First-principles data

crystal	system	functional	remark	lowest-energy removal cost among the sites examined, any ligands taken off the surface [eV]
Si(100)-(2×1), with one Cl on each dimer atom, after replacing 5.1 Cl per nm² by F	removal of one surface atom as SiF(g), 1.18 nm² cell	rev-vdW-DF2//r2SCAN+rVV10	not checked against measurements; an upper bound	5.56